Task: estimate the ωB97X-D3(BJ) result for the gas-phase silylation ReCl5 + SiH4 → Re(SiH3)Cl4 + HCl.
Answer: Re-Cl distance (reacting bond in the first reactant) 2.29 Å, Re-Cl Mayer bond order (reacting bond in the first reactant) 1.04, Hirshfeld charge on the Re in the first reactant 0.46 e, H-Si distance (reacting bond in the second reactant) 1.48 Å and H-Si Mayer bond order (reacting bond in the second reactant) 0.96